First-principles data

Within r2SCAN, an O atom (bonded to 1 In, 2 Ga and 1 Zn; 3.48 Å from the defect) at an O vacancy holding one H (charge +1; as H on metal; the missing O was bonded to 2 In and 1 Ga; nearest metals In at 2.0 Å, Ga at 2.0 Å, In at 2.1 Å, Ga at 3.0 Å and In at 3.5 Å) in low-density a-InGaZnO4 (ρ = 5.24 g/cm³) (remark: such values missed their lab check; a learned potential made the glass) is found to have a nuclear quadrupole coupling constant C_Q of ¹⁷O of 2.70 MHz and a η_Q of 0.88.